Crystal	Symmetry	Functional	Remark	C$_{11}$ [GPa]	C$_{12}$ [GPa]	C$_{44}$ [GPa]
Pt$_{2}$P	Fm$\bar{3}$m	PET-OMat-S (machine-learned potential)	doubtful: the cell is unstable against strain in DFT	81.17	236.3	28.42